Calculated properties

Q: What does r2SCAN+rVV10 give for amorphous B36H29Si28N7 at 1.835 g/cm³ (remark: a learned potential made the glass)?
A: The Young's modulus is 73.556 GPa, the average CN is 4.720, the mean nearest-neighbour bond distance is 1.935 Å, the energy of formation ΔEf is -0.007 eV per atom and the pressure P is -0.032 GPa.

Q: What does a learned potential give for amorphous Al66Si23Ta11 oxide?
A: The density is 3.388 g/cm^3, the number density n is 77.457 atoms/nm³ and the mean cationic coordination number is 4.421.